Crystal & Space group & Case & Method & Remark & Result & experiment \\
\hline
Ag$_{3}$AuSb$_{4}$Te$_{4}$ & Cm & - & PET-OMat-S (machine-learned potential) & - & compression modulus 29 GPa & - \\
PdPtSi & Pm & Co$_{Pt}$ (site 1 of 3), 1 of 12 replaced & PET-OMat-S (machine-learned potential) & - & substitution energy E$_{sub}$ 0.57 eV & - \\
BeCl$_{4}$Cu$_{2}$ & I$\bar{4}$2m & Cu$_{i}^{×}$, 35-atom supercell, referenced to the pure elements & DFT (PBEsol) & - & defect formation energy 2.82 eV & - \\
N$_{3}$Sc$_{2}$Zr (001) surface & Immm & 19.1 Å thin film & DFT (r2SCAN) & - & density of states within about 0.2 eV of the Fermi energy 0.241 states/eV per atom & - \\
HfNb$_{2}$Se$_{6}$ & C2/m & nanosheet, 2-layer-thick film & rVV10 & - & WF 5.31 eV & - \\
NaCrSi2O6 & C2/c & neutral Na-on-Cr antisite, 40-atom cell & r2SCAN+rVV10 & - & calculated largest spacing between adjacent energy levels near the Fermi level 1.974 eV; calculated HOMO-LUMO gap 0.155 eV & - \\
AuBiSn & P3m1 & - & DFT (r2SCAN) & - & cell parameter a 4.282 angstrom; unit-cell edge length c 5.121 angstrom & - \\
TlSe-type In$_{0.5}$Ga$_{0.5}$Te & - & Pb$_{In}$, 1 of 8 replaced & DFT (PBEsol) & - & substitution energy E$_{sub}$ 0.13 eV & - \\
SrPdRuGe2 & I-4m2 & (100) surface, 4.2 Å film & LDA (VWN) & - & calculated energy gap 0.00 eV & - \\
BiIn (010) surface & Pmmn & 8.5 Å thin film & hybrid DFT (HSE06) & - & density of states within about 0.2 eV of the Fermi energy 0.555 states/eV per atom & - \\
InMoO$_{4}$ (001) surface & P2$_{1}$/c & 3.6 Å thin film & PBEsol+SOC & - & max. atomic spin moment m$_{s}$ 0.724 μ_B; magnitude of the largest atomic orbital magnetic moment 0.022 μ_B & - \\
FeNiPt$_{2}$ & P4/mmm & Ag$_{Ni}$, 1 of 8 replaced & N12 & - & density of states within about 0.4 eV of the Fermi energy 1.040 states/eV per atom; spin polarisation near the Fermi level -53.55 %; net spin magnetization integrated over the cell 35.18 μ_B; max. atomic spin moment m$_{s}$ 2.982 μ_B & - \\
Rh$_{2}$TaZn (100) surface & I4/mmm & 4.1 Å thin film & WC & doubtful: it includes the strain energy of another functional's geometry & E$_{surf}$ 2.61 J/m^2 & - \\
NdPt & Cmcm & - & DFT (PBEsol) & - & magnetic moment 1.74 Bohr magnetons per atom & - \\
H$_{4}$K$_{2}$Pt (100) surface & P4$_{2}$/mnm & 8.3 Å thin film & DFT-LDA & - & E$_{vac}$ − E$_{CBM}$ 2.14 eV & - \\
Ga$_{7}$LiNb$_{10}$ & P1 & middle dopant–dopant configuration & hybrid DFT (HSE06) & - & density of states within about 0.4 eV of the Fermi energy 0.433 states/eV per atom & - \\
A15 Nb$_{3}$Pt & - & Li$_{Nb}$, 1 of 24 replaced & PET-OMat-S (machine-learned potential) & - & substitution energy E$_{sub}$ 1.24 eV & - \\
RhTi (001) surface & Cmcm & 8.5 Å thin film & HISS & - & density of states within about 0.2 eV of the Fermi energy 0.434 states/eV per atom & - \\
ordered Sn$_{0.25}$Ge$_{0.75}$S$_{0.5}$Se$_{0.5}$ & Cm & Ge$_{Sn}^{×}$ (3-fold site), cell size N$_{atoms}$ = 32 & GW (G0W0 from r2SCAN) & - & calculated largest spacing between adjacent energy levels near the Fermi level 1.356 eV; calculated HOMO-LUMO gap 1.356 eV & - \\
monoclinic As$_{2}$Zn (001) surface & - & 7.8 Å thin film & hybrid DFT (HSE06) & - & calculated energy gap 1.37 eV & bulk As2Zn (P21/c): band gap = 0.92 eV \\
PdZn$_{8}$ (100) surface & I4/mmm & 8.1 Å thin film & BEEF-vdW & doubtful & density of states within about 0.2 eV of the Fermi energy 0.386 states/eV per atom & - \\
Au$_{6}$HfPd$_{2}$ & - & (100) thin film, thickness: approx. 12 Å, indexing: ordered cell, substitution: Hg for outermost Au & WC & - & density of states within about 0.2 eV of the Fermi energy 0.387 states/eV per atom & - \\
GaMg$_{2}$SnSr$_{2}$ & Pmc2$_{1}$ & - & LAK & doubtful: it includes the strain energy of another functional's geometry & E$_{f}$ -0.41 eV/atom & - \\
LaNi6Cu6 & C2/m & Au substituting for Ni (12-fold site), 1 in 12 & TM & - & density of states within about 0.4 eV of the Fermi energy 0.777 states/eV per atom & - \\